Computed values

Task: estimate the r2SCAN+rVV10 result for BiCdO2I in Cmc21.
Answer: static permittivity 12

Q: What does r2SCAN+rVV10 give for HfTe6Cl6 in Pbcm?
A: The static permittivity is 17.

Task: estimate the DFT-r2SCAN result for calcite-type aluminum orthoborate.
Answer: static permittivity 8

Q: What does r2SCAN+rVV10 give for aluminium fluoride in P6/mmm?
A: The static permittivity is 4.
Measurements on AlF3 (R-3c) find a static permittivity of 6.

Q: What does DFT-r2SCAN give for orthorhombic barium orthosilicate in Pnma?
A: The static permittivity is 16.

Task: estimate the DFT-r2SCAN result for NaAs in P2<sub>1</sub>2<sub>1</sub>2<sub>1</sub>.
Answer: static permittivity 14

Q: What does r2SCAN+rVV10 give for PdSiSe in P2<sub>1</sub>3?
A: The static permittivity is 31.

Q: What does r2SCAN+rVV10 give for RuOsGe3 in Pnc2?
A: The static permittivity is 64.